Computed values

* RhSi on Ge(110): r2SCAN with HSE06 band edges electron barrier 0.665 eV, hole barrier -0.0119 eV
* orthorhombic ZrSi2(001)/hexagonal BaAgP(10-12) interface: r2SCAN+rVV10 with HSE06 band edges (remark: this method failed a lab check: a barrier's change between two metals on one substrate) electron barrier 0.347 eV, hole barrier 0.388 eV
* orthorhombic Cu3Al(001)/tetragonal AgLaOS(001) interface, fit 2: r2SCAN+rVV10 with HSE06 band edges (remark: this method failed a lab check: a barrier's change between two metals on one substrate) electron barrier 1.54 eV, hole barrier 0.855 eV
* hexagonal Hf(0001)/tetragonal Ba4Sb2O(001) interface: r2SCAN+rVV10 with HSE06 band edges (remark: this method failed a lab check: a barrier's change between two metals on one substrate) electron barrier -0.00562 eV, hole barrier 0.962 eV